According to GGA-PBEsol, SnGe₃CSi₇ (space group Cm) has a mean distance from Ge to its 4 nearest neighbours of 2.381 Å and a mean distance from C to its 4 nearest neighbours of 2.049 Å. At the HSE level, ordered MgSi₀.₇₅Ge₀.₂₅P₀.₅As₁.₅ (space group P1) shows a mean distance from Ge to its 4 nearest neighbours of 2.402 Å. At the r²SCAN level, ordered In₂Si₀.₇₅Ge₀.₂₅O (space group C2) shows a mean distance from Ge to its 4 nearest neighbours of 2.591 Å and a mean distance from Si to its 4 nearest neighbours of 2.564 Å. At the r²SCAN level, GeSi₂N₄ (space group Pm) shows a mean distance from Ge to its 4 nearest neighbours of 1.822 Å. At the GGA-PBEsol level, ScSiGeTaO₈ (space group I4̄m2) (remark: doubtful) shows a mean distance from Ge to its 4 nearest neighbours of 1.736 Å. According to HSE, Ag4Zn2TiGeSe8 (space group C2) has a mean distance from Ge to its 4 nearest neighbours of 2.379 Å and a mean distance from Ti to its 4 nearest neighbours of 2.391 Å. At the r²SCAN level, PbGe₃Si₄C₄Sn₄ (space group C2) shows a mean distance from Ge to its 4 nearest neighbours of 2.526 Å and a mean distance from Pb to its 4 nearest neighbours of 2.660 Å. According to r²SCAN, ordered MgAg₂Sn₀.₅Ge₀.₅Se₄ (space group C2) has a mean distance from Ge to its 4 nearest neighbours of 2.389 Å and a mean distance from Sn to its 4 nearest neighbours of 2.546 Å. According to HSE, GaGe₃C₃N (space group Pm) has a mean distance from Ge to its 4 nearest neighbours of 1.955 Å. According to HSE, Cu4Cd2SiGeSe4Te4 (space group P1) has a mean distance from Ge to its 4 nearest neighbours of 2.497 Å. At the HSE level, ordered Sn₀.₂₅Si₀.₂₅Ge₀.₅Se₂ (space group C2) shows a mean distance from Ge to its 4 nearest neighbours of 2.370 Å and a mean distance from Si to its 4 nearest neighbours of 2.285 Å. According to GGA-PBEsol, ordered Sn₀.₅GeSi₃.₅C (space group Cm) has a mean distance from Ge to its 4 nearest neighbours of 2.374 Å and a mean distance from C to its 4 nearest neighbours of 1.986 Å. At the rVV10 level, SnGeTe (space group P2₁/m) shows a mean distance from Ge to its 4 nearest neighbours of 2.734 Å. At the r²SCAN level, Cu₂CoGeO₅ (space group C2/m) shows a mean distance from Ge to its 4 nearest neighbours of 1.765 Å. According to r²SCAN, Ge₃C₅ (space group Cm) has a mean distance from Ge to its 4 nearest neighbours of 1.947 Å and a mean distance from C to its 4 nearest neighbours of 1.858 Å. According to r²SCAN, ordered Sn₀.₆Si₀.₃Ge₀.₁ (space group Imm2) has a mean distance from Ge to its 4 nearest neighbours of 2.583 Å. At the r²SCAN level, Ba₂LiAg₃In₂Ge₂ (space group Pmm2) shows a mean distance from Ge to its 4 nearest neighbours of 2.716 Å. At the r²SCAN level, Sn7GeSi6C2 (space group Pm) shows a mean distance from Ge to its 4 nearest neighbours of 2.496 Å and a mean distance from Sn to its 4 nearest neighbours of 2.551 Å. According to r²SCAN, PbSi₂Ge₂O₉ (space group Ama2) has a mean distance from Ge to its 4 nearest neighbours of 1.747 Å.